Simulation summary

- TiVCS [P-3m1]: r²SCAN volume 11.9 Å^3/atom